DFT results

[optB86b-vdW on r²SCAN geometries] cubic ZrN (Fm-3m, No. 225), In diffusion by exchange with a vacancy, replacing nitrogen, with a nitrogen-site vacancy as its partner (remark: the same calculation in r2SCAN missed its lab check): diffusion activation energy at constant vacancy concentration = 3.00 eV
[PBEsol on r²SCAN geometries] WSi2 (I4/mmm), Ir migration by the vacancy mechanism, on W's site, paired with a vacancy of W (remark: the same calculation in r2SCAN missed its lab check; may not be converged with the cell's size; an upper bound): diffusion activation energy at constant vacancy concentration = 6.34 eV
[optB86b-vdW on r²SCAN geometries] cubic AuAl2 (Fm-3m, No. 225), Cd diffusion by exchange with a vacancy, replacing aluminum, with an aluminum-site vacancy as its partner (remark: the same calculation in r2SCAN missed its lab check): diffusion activation energy at constant vacancy concentration = 0.85 eV
[optB86b-vdW on r²SCAN geometries] RuSi (Pm-3m), Cd migration by the vacancy mechanism, on Ru's site, paired with a vacancy of Ru (remark: the same calculation in r2SCAN missed its lab check; may not be converged with the cell's size): diffusion activation energy at constant vacancy concentration = 3.12 eV
[r2SCAN] V2N (P-31m), Au migration by the vacancy mechanism, on V's site, paired with a vacancy of V (remark: this method missed its lab check): diffusion activation energy at constant vacancy concentration = 2.05 eV
[RPBE on r²SCAN geometries] tetragonal Ti2N (P42/mnm, No. 136), Ir diffusion by exchange with a vacancy, replacing titanium, with a titanium-site vacancy as its partner (remark: the same calculation in r2SCAN missed its lab check): diffusion activation energy at constant vacancy concentration = 1.63 eV
[PBEsol on r²SCAN geometries] Nb2N (P-31m), Bi migration by the vacancy mechanism, on Nb's site, paired with a vacancy of Nb (remark: the same calculation in r2SCAN missed its lab check): diffusion activation energy at constant vacancy concentration = 2.64 eV
[PBEsol on r²SCAN geometries] orthorhombic TiSi (Pnma, No. 62), Pt diffusion by exchange with a vacancy, replacing titanium, paired with a titanium vacancy, with b < c < a (remark: the same calculation in r2SCAN missed its lab check): diffusion activation energy at constant vacancy concentration = 2.78 eV
[RPBE on r²SCAN geometries] hexagonal Ti2AlC (P63/mmc, No. 194), Rh diffusion by exchange with a vacancy, replacing aluminum, with an aluminum-site vacancy as its partner (remark: the same calculation in r2SCAN missed its lab check): diffusion activation energy at constant vacancy concentration = 0.60 eV
[optB86b-vdW on r²SCAN geometries] cubic HfC (Fm-3m, No. 225), Mn diffusion by exchange with a vacancy, replacing hafnium, with a hafnium-site vacancy as its partner (remark: the same calculation in r2SCAN missed its lab check; a lower path may be missing): diffusion activation energy at constant vacancy concentration = 3.80 eV
[RPBE on r²SCAN geometries] hexagonal TaN (P-6m2, No. 187), Mn diffusion by exchange with a vacancy, replacing nitrogen, with a nitrogen-site vacancy as its partner (remark: the same calculation in r2SCAN missed its lab check): diffusion activation energy at constant vacancy concentration = 2.80 eV
[RPBE on r²SCAN geometries] hexagonal Ti2AlN (P63/mmc, No. 194), Mg diffusion by exchange with a vacancy, replacing aluminum, with an aluminum-site vacancy as its partner (remark: the same calculation in r2SCAN missed its lab check): diffusion activation energy at constant vacancy concentration = 0.77 eV
[r2SCAN] orthorhombic IrSi (Pnma, No. 62), Cu diffusion by exchange with a vacancy, Ir-site species + V_Ir pair, cell setting with b < a < c (remark: this method missed its lab check; an upper bound): diffusion activation energy at constant vacancy concentration = 3.11 eV
[PBEsol on r²SCAN geometries] NbSi2 (P6222), Cu migration by the vacancy mechanism, on Si's site, paired with a vacancy of Si (remark: the same calculation in r2SCAN missed its lab check): diffusion activation energy at constant vacancy concentration = 0.92 eV
[optB86b-vdW on r²SCAN geometries] cubic Ni3Si (Pm-3m, No. 221), Fe diffusion by exchange with a vacancy, replacing nickel, with a nickel-site vacancy as its partner (remark: the same calculation in r2SCAN missed its lab check; an upper bound): diffusion activation energy at constant vacancy concentration = 0.97 eV
[PBEsol on r²SCAN geometries] hexagonal VN (P-6m2, No. 187), Pd diffusion by exchange with a vacancy, replacing nitrogen, with a nitrogen-site vacancy as its partner (remark: the same calculation in r2SCAN missed its lab check; an upper bound): diffusion activation energy at constant vacancy concentration = 2.24 eV